Simulation summary

Q: What does GGA-PBEsol give for molybdenum-site titanium (Ti_Mo) in LiMoC₂ (R3̄m) (1 in 7)?
A: The N(E) within ~0.4 eV of EF is 0.431 states/eV per atom.

Task: estimate the optB88-vdW result for an ultrathin sheet of Sn₂PtS₃Se₃ (Cm) (2 layers) (remark: doubtful).
Answer: electron affinity (EA) 5.1 eV